DFT results

formula, symmetry, system, theory, remark, result
amorphous In-Ga mixed oxide with a molar In-to-Ga ratio of 1:2, -, "O atom (bonded to 1 In and 2 Ga; 3.48 Å from the defect) at interstitial H (charge +1; as a hydroxyl; nearest metals Ga at 2.5 Å, Ga at 2.7 Å, Ga at 2.7 Å, In at 2.7 Å and Ga at 3.3 Å)", DFT (r2SCAN), "not checked against measurements; a learned potential made the glass; without the cell's charged background, about 0.2 eV higher per unit of positive charge; with the core hole its sign may differ", "initial-state O 1s core-level shift (CLS) from the mean O binding energy in the defect-free film 0.20 eV; ΔEB(O 1s, initial state) with respect to the same site in the defect-free cell 0.00 eV"
aqueous [CrO3(C2H5NO2)], -, "tetrahedral, singlet, ligand bound by 1 carboxyl O, protonated at amine N; ligand, in any protonation state: glycinate", B3LYP-D4/C-PCM with no outer waters, -, distance from the Cr center to the coordinated carboxyl oxygen 1.838 Å; shortest Cr=O bond length 1.593 Å; longest Cr–oxo distance 1.604 Å
amorphous HfSiO4, -, "reaction Si-O + H2S → Si-SH + H-O of one molecule with one Si-O bond, at one 1.62 Å bond picked as typical, with the attacked Si bonded to 4 O, and the leaving O to 2 Si at an angle of 138° to the bond", r2SCAN+rVV10, a learned potential made the glass; other bonds change too, ZPVE contribution to the reaction energy ΔEr (w.r.t. the gas-phase reactant and guest-free glass) 0.16 eV
CH2NH2* → CH2NH* + H* step on the (101) face of Al/Cu-terminated θ-CuAl2, -, -, RPBE//rev-vdW-DF2, not checked against measurements, reaction energy at infinite separation of the adsorbed species 0.03 eV
wurtzite AlN, P63mc, "Na on Al's site, charge -1, spin 1/2, about Cs symmetry, nucleus: Al with 4 N at 1.87 to 1.91 Å, 1.91 Å from the atom with the most spin", r2SCAN on HSE06 geometries, the isotropic part lacks core polarization, isotropic component of the aluminum-27 hyperfine interaction -23.0 MHz; ²⁷Al dipolar hyperfine coupling b (A∥ = a_iso + 2b) 0.80 MHz
gas-phase reaction between WBr5 and SiCl3 yielding WBr4 and SiBrCl3 by abstraction, -, -, PBE0-D3(BJ)//ωB97X-D3(BJ), the same calculation in ωB97M-V missed its lab check on transition metals' reaction enthalpies; strong spin-orbit coupling is left out, reaction enthalpy ΔHr (298 K) -191.1 kJ mol⁻¹
monoclinic HfO2, P21/c, "F on O's site next to In on Hf's site, on the O site with 3 Hf neighbours at a mean 2.08 Å, net spin 1 μB at charge -1 and 0 μB at charge -2", hybrid DFT (HSE06), one charge is never the lowest (negative U); it has rearranged away from the named sites; from an extrapolated curve; such values missed their lab check, "lattice relaxation energy in charge state -2, starting from the relaxed structure of charge state -1 1.70 eV"
the gas-phase ion-pair formation e⁻ + AsMe2(NiPr2) → AsMe2⁻ + NiPr2⁺ (rearranged) + e⁻, -, -, PBE0-D3(BJ)//ωB97X-D3(BJ), not checked against measurements, 0 K thermochemical threshold energy 6.32 eV
SiCl4 on Ni/Si-terminated NiSi(111) in the presence of preadsorbed CO (6.9 × 10¹⁴ cm⁻²), -, slab cell with a surface area of 1.16 nm², rev-vdW-DF2, the surface itself rearranges, sum of net atomic Bader charges over the adsorbate 0.02 e; work function shift upon adsorption -0.23 eV; maximum harmonic vibrational wavenumber of the adsorbate 602 1/cm
one additional H atom incorporated in an amorphous TaC matrix, -, "single-cell result, rate-determining transition state of the easiest path percolating through the periodic cell, local environment C 1.44, Ta 1.86, Ta 1.88 Å, without zero-point energy", RPBE on rescaled r2SCAN geometries, "not checked against measurements; the glass itself settled at a site, which makes this unsure; for H in metallic glasses such barriers are mostly above the measured ones; a learned potential made the glass", Ea for diffusion 1.70 eV
"2-atom zinc cluster on oxygen-covered Mo(110) (1/2 monolayer, three-fold hollows, 2×1)", -, "lowest-energy geometry found, no chemical reaction with the support", r2SCAN+rVV10, this method missed its lab check, island binding energy per atom with respect to well-separated adatoms (> 0 if bound) 0.20 eV; energy cost of splitting off one atom as an isolated adatom 0.40 eV; per-atom energy with the bulk metal as zero 0.40 eV; Eb/n relative to isolated gas-phase atoms (positive = bound) 1.29 eV
α-cristobalite SiO2(101) with single silanols (one OH per surface Si) at 4.9 per nm², -, "reaction O-H* + CrCp2 → O-Cr(C5H5)* + CpH (first ligand exchange), in-plane supercell area 1.63 nm²", r2SCAN+rVV10, this method missed its lab check on barriers; a spin crossing wasn't calculated, "surface reaction barrier from the adsorbed reactant, E_act 1.06 eV; TS energy vs. separated reactants 0.31 eV; backward barrier from the adsorbed products 0.85 eV"
tetragonal rutile tin(IV) oxide, -, "complex of a nitrogen-on-oxygen substitution and a fluorine-on-oxygen substitution, charge 0, C2v symmetry, atom: the defect's N, with 3 Sn as neighbours", DFT (r2SCAN), -, "Einstein wavenumber ν̃_E in the stiffest direction with the remaining atoms held fixed 781 1/cm; ν̃_E (intermediate-stiffness axis, all other atoms fixed) 755 1/cm; ν̃_E (softest axis, all other atoms fixed) 262 1/cm"
abstraction reaction Hf(CH3O)4 + Cl → Hf(CH3O)3(HCHO) + HCl in the gas phase, -, -, r2SCAN-D4//ωB97X-D3(BJ), the same calculation in ωB97M-V missed its lab check on transition metals' reaction enthalpies, reaction enthalpy ΔHr (298 K) -55.2 kJ mol⁻¹
GaF3(01-12) at its fivefold site, -, "ligand transfer F* + SiCl4 → Cl* + SiFCl3, which hands Cl to a top Ga atom (originally bonded to 5 F; already with 2 Cl in place of as many F), 2.01 nm² cell", r2SCAN+rVV10, not checked against measurements; other bonds change too, "reaction energy before product desorption, relative to the separated reactants -1.01 eV"
amorphous In-Zn oxide (In:Zn = 1:2), -, "O atom (bonded to 4 Zn; 3.32 Å from the defect) at an O vacancy holding one H (charge -1; as H on metal; the missing O was bonded to 3 Zn; nearest metals Zn at 1.7 Å, Zn at 1.7 Å, Zn at 2.8 Å, Zn at 3.1 Å and In at 3.1 Å)", LAK on r2SCAN geometries, "such values missed their lab check; a learned potential made the glass; it may ionize in a larger cell; metals trap two of the electrons, and in HSE06 such forms are almost never as stable as charge +1; includes a lasting rearrangement of the glass", ¹⁷O quadrupolar coupling constant C_Q 1.95 MHz
heterostructure of SiO2 on 4H-SiC with (11-20) substrate orientation, -, "Si atom (bonded to 2 O at 1.65 to 1.68 Å, 1 C at 1.88 Å and 1 Si at 2.37 Å; 1.5 Å from the defect's centre; 0.7 Å into the amorphous SiO2 from the interface) at an O vacancy (charge -2; 2.0 Å into the amorphous SiO2 from the interface) in a stack", PBEsol ΔSCF on HSE06 geometries, atoms' shifts narrowly missed their lab check; one small model of the interface; its carriers may lie in a trap of the stack's own; the defect has rebonded away from its first site; the frozen core made Si's shifts 12% too large in test molecules; includes this model's interface dipole, "ΔBE(Si 2p) vs. the interior average of defect-free 4H-SiC -0.10 eV; Si 2p binding energy shift due to initial-state effects, relative to the line averaged over the 4H-SiC interior before the defect is introduced -0.58 eV; final-state contribution to the Si 2p core-level shift relative to the mean line inside defect-free 4H-SiC 0.48 eV"
3C-SiC, F-43m, "B on C's site, net spin 1 μB at charge 0 and 0 μB at charge -1", DD-r2SCAN, "the carrier changes its orbital on the way; such barriers missed their lab check, and real ones can be far lower", "classical thermal barrier for electron capture from the 1D configuration-coordinate model, starting charge state 0 0.80 eV; ΔEb for e⁻ capture (Marcus), initial charge state 0 1.17 eV; ΔEb for h⁺ capture (Marcus), initial charge state -1 0.11 eV"
Al3 Ni2, "P-3m1, #164", "vacancy-assisted palladium migration, Ni-site substitutional–vacancy pair, vacancy also on the Ni site", DFT (r2SCAN), -, Bader charge on Pd in the most stable configuration -2.99 e; magnetic moment of the palladium atom in the minimum-energy configuration 0 μ_B; ΔV_rel (ground state) 4.1 Å³; shortest Pd-Al distance in the lowest-energy state 2.48 Å; shortest Pd-Ni distance in the lowest-energy state 2.75 Å
clean C54-TiSi2(001), -, "C atom (bonded to 3 H and F) of intact adsorbed CH3F, adsorbate coverage of 0.64 per nm²", PBEsol ΔSCF on r2SCAN+rVV10 geometries, "not checked against measurements; the thin slab distorts; the surface is metastable, as it has a lower form", ΔBE(C 1s) vs. C bonded to 3 H and F in CH3F(g) (adsorbate-free surface work function added) -2.40 eV
atomic H on CH2CHCH2-precovered Ru(0001) (2.9 CH2CHCH2/nm²), -, slab cell with a surface area of 1.02 nm², rev-vdW-DF2, this method missed its lab check on clean surfaces, formation energy w.r.t. H2 gas -0.59 eV; adsorption energy penalty vs. the clean surface (positive = weaker binding) 0.03 eV
single Al adatom on a WS2 monolayer, -, -, rev-vdW-DF2, the same calculation in r2SCAN+rVV10 missed its lab check on metal adatoms, ΔE_ads from the free atom (negative = exothermic) -1.180 eV
amorphous phase of In-Ga-Zn-O with 2:1:2 cation stoichiometry, -, "O atom (neighbours Ga at 1.82 Å (which has 4 O), Zn at 2.01 Å (4 O), In at 2.28 Å (5 O), In at 2.46 Å (6 O); 3.28 Å from the defect) at an O vacancy (charge +2; the missing O was bonded to 3 In; nearest metals In at 2.3 Å, In at 2.4 Å, In at 2.5 Å, Zn at 3.2 Å and In at 3.4 Å)", r2SCAN ΔSCF, "not checked against measurements; a learned potential made the glass; includes a lasting rearrangement of the glass; without the cell's charged background, about 0.2 eV higher per unit of positive charge", O 1s core-level shift (CLS) from the mean O binding energy in the pristine film 0.37 eV
cubic diamond (carbon), -, "substitutional barium, q = +2, 2 unpaired spins", DFT (r2SCAN), -, on-site force constant of Ba along the softest direction 30.5 eV/Å²; on-site IFC of Ba (intermediate axis) 30.5 eV/Å²; Ba self-force constant along the stiffest principal axis 31.8 eV/Å²